[r²SCAN+rVV10] bare W(110), reaction C5H13O2Si* → C3H7* + C2H6O2Si* at a full inhibitor layer of trimethoxy(propyl)silane (bound by Si(nPr)(OMe)3 → SiC5H13O2* + CH2O* + ½ H2; 2.0 per nm²), 1.48 nm² cell (remark: an unconfirmed saddle): qB(reacting W, TS) from Bader charge analysis = 0.39 e, qB(reacting Si, TS) from Bader charge analysis = 1.52 e, qB(reacting C, TS) from Bader charge analysis = -0.37 e
[r²SCAN+rVV10] amorphous WO₃, OH coverage 4.1 nm⁻² (native WOx model), reaction AcOH → OAc* + H* (by O-H scission; AcOH = acetic acid), 1.46 nm² cell (remark: an unconfirmed saddle; one patch of a glass that a learned potential made): qB(reacting W, TS) from Bader charge analysis = 3.12 e, qB(reacting H, TS) from Bader charge analysis = 0.63 e